WPb2O5 (C2/m) by DFT-r2SCAN -> magnetic moment 0.00 Bohr magnetons per atom
MoNaS2 (F-43m) by DFT-r2SCAN -> magnetic moment 0.00 Bohr magnetons per atom
WCrRa2O6 (I4/mmm) by r²SCAN+U -> magnetic moment 0.00 Bohr magnetons per atom
CrO2H (chromium oxyhydroxide) (Pa-3) by r²SCAN+rVV10 -> magnetic moment 0.75 Bohr magnetons per atom
ZnPb2F6 (Cmce) by DFT-r2SCAN -> magnetic moment 0.00 Bohr magnetons per atom
Mg3SiSe4Cl2 (Pnma) by DFT-r2SCAN -> magnetic moment 0.00 Bohr magnetons per atom
GaFeK2O4 (Pc) by r²SCAN+U -> magnetic moment 0.00 Bohr magnetons per atom
Hg2Eu (P6/mmm) by DFT-r2SCAN -> magnetic moment 0.00 Bohr magnetons per atom